{"formula": "BaSrCa2Zn2N4", "sg": "Amm2", "xc": "r²SCAN", "polycrystalline transverse sound velocity [km/s]": 2.669, "θ_D^el [K]": 334.9}